Calculated properties

r²SCAN run on Sr2CuAuP2 (P-6m2) finished: volume per atom = 22.0 A^3/atom
r²SCAN run on Ca8CuN2 (C2/m) finished: N NQCC (absolute value) = 0.468 MHz, highest ν_NQR(N) = 0.388 MHz
r²SCAN run on BaPd2As2 (P4/mmm) finished: imaginary part of the dielectric constant due to interband transitions at 3 eV = 7.2, imaginary part of the dielectric constant due to interband transitions at 5 eV = 6.1
r²SCAN run on PbZrS3 (Pnma) finished: energy separation between the two highest valence bands = 0.00 eV